Calculated properties

## Ba6Bi3O2 (#139)
MACE-MPA-0 (machine-learned potential) results
remark: without LO-TO splitting
top optical phonon: 277 cm-1

## Ag5In2 (#66)
PET-OMat-S (machine-learned potential) results
remark: without LO-TO splitting
top optical phonon: 149 cm-1

## Sb6MoO12 (R-3)
DFT-PBEsol results
remark: without LO-TO splitting
top optical phonon: 797 cm-1

## ZrPt7 (I4/mmm)
MACE-MPA-0 (machine-learned potential) results
remark: without LO-TO splitting
top optical phonon: 192 cm-1

## Mn7Pt (P4/mmm)
SevenNet-0 (machine-learned potential) results
remark: not the ground state; without LO-TO splitting
top optical phonon: 313 cm-1

## Co2NiGe (P4/mmm)
MACE-MPA-0 (machine-learned potential) results
remark: doubtful: it relaxed to a cell whose proportions differ from the given one's by over 8%; without LO-TO splitting
top optical phonon: 243 cm-1

## C7H13Cl2N (#19), under 2 GPa
rVV10 results
remark: without LO-TO splitting
top optical phonon: 3073 cm-1

## Zr2S3Se (#42)
r2SCAN+D3(BJ) results
remark: without LO-TO splitting
top optical phonon: 321 cm-1

## Cs2ThBr6 (Fm-3m)
DFT-PBEsol results
remark: without LO-TO splitting
top optical phonon: 189 cm-1

## Rh4InAl3 (#123)
PET-OMAD-S (machine-learned potential) results
remark: without LO-TO splitting
top optical phonon: 343 cm-1

## Ga3PBi2 (#123)
PET-MAD-S 1.6 (machine-learned potential) results
remark: without LO-TO splitting
top optical phonon: 148 cm-1

## Sb4N6O (Pnnm)
DFT-PBEsol results
remark: without LO-TO splitting
top optical phonon: 906 cm-1

## Cu9In4 (#215), under 10 GPa
DFT-PBEsol results
remark: without LO-TO splitting
top optical phonon: 269 cm-1

## KNaPo (#129)
PET-MAD-S 1.6 (machine-learned potential) results
remark: without LO-TO splitting
top optical phonon: 183 cm-1

## C22H25Br2NO2S2Ge (#2)
rVV10 results
remark: without LO-TO splitting
top optical phonon: 3130 cm-1

## Ca3SbBrCl2 (#123)
PET-MAD-S 1.6+D3(BJ) (machine-learned potential) results
remark: without LO-TO splitting
top optical phonon: 273 cm-1